Calculated properties

1L MoS2 with 2.9 O_S substitutions per nm², recoil ejection of Mo from the surface, Mo launched straight out along the surface normal, E_recoil = 19.8 eV, 4×Mo-S + 2×Mo-O bonds, 1.66 Å under the highest atom, A = 1.40 nm², T = 0 K, one run / r²SCAN molecular dynamics / kinetic energy of Mo along the surface normal at t = 81.66 fs: 3.56 eV / kinetic energy of Mo along the surface normal at t = 105.66 fs: 1.83 eV / kinetic energy of Mo along the surface normal at t = 133.37 fs: 1.28 eV / kinetic energy of Mo along the surface normal at t = 165.19 fs: 0.94 eV / kinetic energy of Mo along the surface normal at t = 204.19 fs: 0.73 eV